Ti₃MgC [Pm3̄m] by MS-PBEl → density of electronic states g(E) within roughly 0.2 eV on either side of the Fermi level 0.567 states/eV per atom
Mn₃Si₄ [I4/mmm], ISPIN = 1 by LDA (remark: doubtful: it includes the strain energy of another functional's geometry) → energy relative to the FM-initialized state -0.41 meV per Mn atom